{"compound": "the reaction Ni(iPr-dad)2(g) + 2 SiH3CH3(g) → NiSi2(s) + 2 iPr-dad(g) + C2H2(g) + 5 H2(g)", "system": "iPr-dad: 1,4-diisopropyl-1,4-diazabutadiene", "method": "ωB97M(2) with measured sublimation enthalpies and rev-vdW-DF2's formation energy of the solid", "remark": "the same calculation in ωB97M-V missed its lab check", "ΔH_rxn(298 K) [eV]": 2.82}
{"compound": "reaction Sc(MeCp)3(g) + SiHCl3(g) → ScSi(s) + 3 cyclo[C(CH2)CHCHCHCH](g) + 1/2 H2(g) + 3 HCl(g)", "method": "ωB97M-V with measured sublimation enthalpies and rev-vdW-DF2's formation energy of the solid", "remark": "this method missed its lab check", "ΔH_rxn(298 K) [eV]": 7.80}
{"compound": "the reaction 1/2 [NiCl2]2(g) + 2/3 SiH3CH3(g) → Ni(s) + 2/3 SiCl3CH3(g) + H2(g)", "method": "ωB97M(2) with measured sublimation enthalpies", "remark": "the same calculation in ωB97M-V missed its lab check", "ΔH_rxn(298 K) [eV]": -2.11}
{"compound": "the reaction WOF4(g) + 2 NH3(g) → W(s) + N2(g) + H2O(g) + 4 HF(g)", "method": "ωB97M-V with measured sublimation enthalpies", "remark": "this method missed its lab check", "ΔH_rxn(298 K) [eV]": 2.38}